At the MACE-MPA-0 (machine-learned potential) level, WTeO₆ (R-3) shows a mixing enthalpy with respect to R-3c TeO₃ and R-3c WO₃ of 10.54 meV per atom.